First-principles data

Task: estimate the r2SCAN meta-GGA result for the Ru-F pair (Ru on Mo's site and F off-centre on a vacant Mo site) in Mo (space group Im-3m) (108-site supercell, 3.30 Å apart, on lattice sites 3.15 Å apart, sharing 2 host neighbours, F beside 5 Mo) (remark: this method missed its lab check on indium's pairs in Cu and Ag; may include binding to the vacancy beside F).
Answer: E_bind (> 0 attractive, < 0 repulsive) 0.280 eV

Task: estimate the r2SCAN meta-GGA result for the Ti_Ru-O_i pair in hexagonal Ru (space group P63/mmc) (supercell: 96 sites, separation: 1.83 Å, shared host neighbors: none, Ru neighbors of O: 3) (remark: not checked against measurements).
Answer: E_bind (> 0 attractive, < 0 repulsive) 1.051 eV